Computed values

β-ZrF4 (100) facet, top Zr atom (originally bonded to 6 F) carrying 1 CH3 (the surface has 1 F fewer), lateral cell area of 1.54 nm² | r2SCAN+rVV10 | Bader partial charge on the zirconium atom 2.72 e | total Bader charge of the ligands -0.44 e | outward atomic displacement of Zr -0.01 Å | bond length from the Zr atom to its nearest bonded surface atom 2.03 Å | residual coordination number of the Zr atom to the surface 5
β-ZrF4 (-111) facet, top Zr atom (originally bonded to 6 F) carrying 1 HCOO (the surface has 1 F fewer), lateral cell area of 1.80 nm² | r2SCAN+rVV10 | Bader partial charge on the zirconium atom 2.85 e | total Bader charge of the ligands -0.65 e | outward atomic displacement of Zr 0.13 Å | bond length from the Zr atom to its nearest bonded surface atom 2.08 Å | residual coordination number of the Zr atom to the surface 4